Simulation summary

the gas-phase reaction cyclo[C(CHCH2)CHCHCHCHCH] → cyclo[C(CCH2)CHCHCHCHCH] + H by rev-vdW-DF2//PBE0-D3(BJ) → ΔH_298K of reaction 413.3 kJ mol⁻¹